{"formula": "carbon at the coincidence-lattice interface between the (111) face of Cu and the (110) face of Mo", "case": "A = 1.11 nm² per solute, coincidence lattice of 10:8 surface meshes, azimuthal rotation 5.3°, Mo strained by 0.3% and -1.7%", "xc": "r2SCAN meta-GGA", "remark": "not checked against measurements; an idealized interface, with no sites tried inside the Mo", "E_seg at the most stable segregation site, relative to an interstitial site in bulk Cu (negative if bound) [eV]": -1.99}